DFT results

r2SCAN gives La₄PdZn₃ in P4/mmm an electrons per atom (filled shells, La 5d) of 2.5, a band centre from the Fermi level (filled shells, La 5d) of -1.67 eV, an electrons per atom (filled shells, La 4f) of 0.2, a band centre from the Fermi level (filled shells, La 4f) of -1.20 eV, an electrons per atom (filled shells, Pd 4d) of 9.2 and a band centre from the Fermi level (filled shells, Pd 4d) of -3.14 eV.